Simulation summary

According to r2SCAN, La2FeC (Immm) has a calculated density of 5.54 g/cm^3, an energy relative to competing phases of 10 meV atom⁻¹, a cohesive energy per atom of 5.19 eV per atom and a total density of states (TDOS) at EF of 0.55 per eV per atom.
At the r²SCAN+rVV10, against HSE06's band edges level, Sb incorporated on the Te sublattice in Mg4CdTe5 (P3m1) shows an acceptor ionization energy ΔEA from the valence band edge of 1.01 eV and an energy separation between the deepest defect level and the nearest band edge of 1.01 eV.
At the r2SCAN level, a (10-2) slab of K3BN2 (P2_1/c) shows a surface formation energy of 0.4 J m⁻².
According to an optimally tuned hybrid with spin-orbit coupling, SrCu2O2 (I41/amd) has a theoretical band gap of 3.7 eV. Experiment gives it a band gap of 3.3 eV (tetragonal, direct).
At the r2SCAN level, Hf3Nb2Al3 (P6_3/mcm) shows a majority-minus-minority spin polarisation of the current of 0.00 %, a lowest intraband plasma frequency over all polarization directions of 1.97 eV, a plasma frequency maximized over polarization directions of 3.43 eV, a ρλ of 24.5 10⁻¹⁶ Ω m², a best-axis resistivity scaling figure of merit ρ0 × λ of 16.0 10⁻¹⁶ Ω m² and a ρλ along the worst axis of 33.4 10⁻¹⁶ Ω m².
According to HSE06, CuZn2GaTe4 (I-42m) has a theoretical minimum direct energy gap of 1.70 eV.
According to r²SCAN+rVV10, a neutral I vacancy in Ba2InI (Cmcm) (I-rich chemical potentials) has a ΔEf of 3.5 eV.
According to r²SCAN+U, MgNi7Ge12O32 (Cm) has a bulk modulus of 168 GPa.
According to a fit to the RPA's screening (on r²SCAN's bands), PbBe15Se8S8 (Fmm2) has an inverse screening length μ of 1.27 Å⁻¹.
According to r2SCAN, Cs3Eu4YbMo8O32 (P1) has a calculated density of 5.32 g/cm^3, an energy relative to competing phases of 11 meV atom⁻¹, a cohesive energy per atom of 5.66 eV per atom and a total density of states (TDOS) at EF of 0.52 per eV per atom.
At the a fit to the RPA's screening (on r²SCAN's bands) level, Be2PbGeP4 (I-4) shows an inverse screening length μ of 1.24 Å⁻¹.
At the r2SCAN level, a (310) slab of YbSi3 (I4/mmm) shows a surface formation energy of 1.1 J m⁻².
According to derived from HSE06, and from the study of self-trapping (r²SCAN+rVV10, with the carrier's self-interaction removed), Na3InCl6 (P-31c) has a theoretical band gap minus the self-trapped hole level depth of 2.28 eV.
According to G0W0 with the Bethe-Salpeter equation (from r²SCAN), Cs2GaF5 (P4/mmm) (remark: estimated for the indirect exciton, with the direct one at 8.58 eV) has a theoretical optical gap E_opt from G_0W_0 plus the Bethe-Salpeter equation of 8.38 eV.
At the r2SCAN level, Ca2CrNbO6 (P2_1/c) shows a bulk modulus of 183 GPa.
At the r2SCAN level, Mg3Pd3Zn2 (R3m) shows a modulus of rigidity (G) of 27 GPa and an E-modulus of 75 GPa.